Compound & Space group & System & Functional & Remark & Result \\
\hline
nickel scandium fluoride (NiScF₅) & C2/c & - & r²SCAN+U & - & F_vib(50 K) 53 meV per atom; F_vib(100 K) 51 meV per atom; F_vib(200 K) 40 meV per atom; F_vib(298 K) 20 meV per atom; F_vib(600 K) -79 meV per atom; F_vib(1000 K) -269 meV per atom \\
strontium yttrium gold telluride (SrYAuTe₃) & P2₁/m & hole-type charge carriers & r²SCAN with spin–orbit coupling & The undoped crystal's own electrons and holes change the coefficient by 10 μV/K or more up to 10¹⁸ per cm³ at 600 K and up to 10¹⁹ at 900 K, and the second set's often at heavier doping and lower temperature too. Those values hang on the gap, and on giving electrons and holes the same relaxation time. r2SCAN usually makes a gap too narrow. HSE06 gives these bands a gap of 0.79 eV & Seebeck coefficient S at T = 600 K and doping concentration 1e+18 cm⁻³ 436 μV K⁻¹; Seebeck coefficient S at T = 600 K and doping concentration 1e+19 cm⁻³ 312 μV K⁻¹; Seebeck coefficient S at T = 600 K and doping concentration 1e+20 cm⁻³ 143 μV K⁻¹; Seebeck coefficient S at T = 600 K and doping concentration 1e+21 cm⁻³ 34 μV K⁻¹ \\
AlTa₂C MAX phase & P6₃/mmc & - & r2SCAN & - & closest Ta–C contact distance 2.18 angstrom; closest Ta–Al contact distance 2.85 angstrom \\
calcium vanadium oxide (CaV₄O₁₀) & Pmm2 & - & r²SCAN+U & without LO-TO splitting & highest optical phonon frequency at Γ 1062 cm-1 \\
Ba3Sr9Al4O16F4 & P422 & - & r2SCAN & - & maximum phonon wavenumber 808 cm-1; maximum ωLO(Γ) 808 cm-1; ⟨ωph⟩ 295 cm-1; equivalent Debye temperature for the first phonon frequency moment 567 K; maximum phonon gap 172 cm-1; vibrational energy at 0 K 54.9 meV per atom \\
ZnGdPO & R3̄m & T/K = 300 & r2SCAN & - & frequency at 50% cumulative lattice thermal conductivity 51 cm-1; frequency at 90% cumulative lattice thermal conductivity 116 cm-1 \\
NdTaO4 & P2/c & at 600 K & r2SCAN & - & frequency ω at which the normalized cumulative κL of 100 nm grains reaches 50% 82 cm-1; frequency ω at which the normalized cumulative κL of 100 nm grains reaches 90% 418 cm-1 \\
MgAgP₂O₇ & C2 & T/K = 300 & r2SCAN & - & median phonon mean free path for heat conduction 13 nm; κ-weighted median phonon speed 3.2 km s⁻¹; thermal-conductivity-weighted median phonon lifetime 4.3 ps \\
CrSbTe & P2₁3 & T/K = 600 & r2SCAN & - & frequency ω at which the normalized cumulative κL of 100 nm grains reaches 50% 61 cm-1; frequency ω at which the normalized cumulative κL of 100 nm grains reaches 90% 90 cm-1 \\
GaBaTeO₆ & P3̄1c & - & r2SCAN & - & magnetization 0.086 T; spin polarization P at the Fermi energy -100 % \\
Ag2Mn3V3O12 & C2/c & - & r²SCAN+U and HSE06 & - & band center of the strongest IR absorption 746 cm-1; integrated intensity of the strongest infrared absorption band 3726 km/mol; total IR intensity 17858 km/mol; highest infrared-active longitudinal optical mode frequency 889 cm-1 \\
niobium rhodium indium antimonide (Nb₂Rh₂InSb) & I4̄2d & - & r²SCAN with spin–orbit coupling & The undoped crystal's own electrons and holes change the coefficient by 10 μV/K or more up to 10¹⁸ per cm³ at 600 K and up to 10¹⁹ at 900 K, and the second set's often at heavier doping and lower temperature too. Those values hang on the gap, and on giving electrons and holes the same relaxation time. HSE06 gives these bands a gap of 0.82 eV & intrinsic a-axis conductivity per unit relaxation time (σa/τ) at T = 300 K 0.00030 ×10¹⁸ per Ω m s; intrinsic a-axis conductivity per unit relaxation time (σa/τ) at T = 600 K 0.073 ×10¹⁸ per Ω m s; intrinsic a-axis conductivity per unit relaxation time (σa/τ) at T = 900 K 0.61 ×10¹⁸ per Ω m s; ratio of c-axis electrical conductivity to relaxation time at 300 K without doping 0.00010 ×10¹⁸ per Ω m s; ratio of c-axis electrical conductivity to relaxation time at 600 K without doping 0.031 ×10¹⁸ per Ω m s; ratio of c-axis electrical conductivity to relaxation time at 900 K without doping 0.27 ×10¹⁸ per Ω m s \\
GaCuTeS & Cc & hole-type charge carriers & HSE06 with spin–orbit coupling & - & Seebeck coefficient S at T = 300 K and doping concentration 1e+18 cm⁻³ 410 μV K⁻¹; Seebeck coefficient S at T = 300 K and doping concentration 1e+19 cm⁻³ 228 μV K⁻¹; Seebeck coefficient S at T = 300 K and doping concentration 1e+20 cm⁻³ 114 μV K⁻¹; Seebeck coefficient S at T = 300 K and doping concentration 1e+21 cm⁻³ 55 μV K⁻¹ \\
zinc diazide & C2 & negative charge carriers (e⁻) & r²SCAN with spin–orbit coupling & - & Seebeck coefficient S at T = 600 K and doping concentration 1e+18 cm⁻³ -689 μV K⁻¹; Seebeck coefficient S at T = 600 K and doping concentration 1e+19 cm⁻³ -491 μV K⁻¹; Seebeck coefficient S at T = 600 K and doping concentration 1e+20 cm⁻³ -293 μV K⁻¹; Seebeck coefficient S at T = 600 K and doping concentration 1e+21 cm⁻³ -101 μV K⁻¹ \\
bismuth scandium sulfide (BiScS₂) & C2/c & - & r²SCAN+rVV10 & has imaginary modes & minimum phonon frequency (negative if imaginary) -46 cm-1; maximum phonon wavenumber 385 cm-1 \\
barium scandium sulfide (BaSc₂S₄) & Pnma & T/K = 600 & r2SCAN & - & frequency ω at which the normalized cumulative κL of 100 nm grains reaches 50% 64 cm-1; frequency ω at which the normalized cumulative κL of 100 nm grains reaches 90% 194 cm-1 \\